Computed values

When the neutral S vacancy (V(S)) in orthorhombic BaB2S3O13 in Pnma, No. 62 (site 8d at 0.15 0.56 0.06, S-rich) is calculated with r2SCAN, the ΔEf is 8.3 eV. We ran r2SCAN on the neutral Si vacancy (V(Si)) in orthorhombic Pd4Si in Cmmm, No. 65 (Si-rich) and found that its ΔEf is 3.5 eV. We ran r2SCAN on a neutral Ni vacancy in NiPtSi2 in P21/m (Ni-rich) and found that its ΔEf is 1.5 eV. When a neutral C vacancy in Na4CP2O7·2H2O in P-4 (C-rich) is calculated with r2SCAN+rVV10, the ΔEf is -2.3 eV. When a neutral O vacancy in alpha-NbO2 in I41/a (site 16f at 0.13 0.01 0.26, O-rich) is calculated with r2SCAN, the ΔEf is 6.1 eV. We ran r2SCAN+rVV10 on the neutral O vacancy (Vac(O)) in beta-vanadium(V) oxide in P21/m, No. 11 (site 2e at 0.68 0.25 0.0, O-rich) and found that its ΔEf is 2.6 eV. We ran r2SCAN+rVV10 on the neutral Si vacancy (V(Si)) in cubic Ba4SiP4 in P-43n, No. 218 (site 6c at 0.25 0.5 0, Si-rich) and found that its ΔEf is 2.6 eV. We ran r2SCAN+U on the neutral Ba vacancy (V(Ba)) in trigonal BaSrFe4O8 in P-31m, No. 162 (Ba-rich) and found that its ΔEf is 9.2 eV. When the neutral Rb vacancy (V(Rb)) in orthorhombic RbKS in Pnma, No. 62 (Rb-rich) is calculated with r2SCAN+rVV10, the ΔEf is 3.0 eV. We ran r2SCAN+rVV10 on the neutral S vacancy (V(S)) in triclinic ordered Sb2Se2.625S0.375 in P-1, No. 2 (site 2i at 0.12 0.81 0.3, S-rich) and found that its ΔEf is 1.6 eV. When a neutral Sb vacancy in VSbS4 in C2/m (Sb-rich) is calculated with r2SCAN+rVV10, the ΔEf is 2.9 eV. When the neutral C vacancy (V(C)) in kutnahorite (CaMn(CO3)2) (C-rich) is calculated with r2SCAN+U, the ΔEf is 6.6 eV.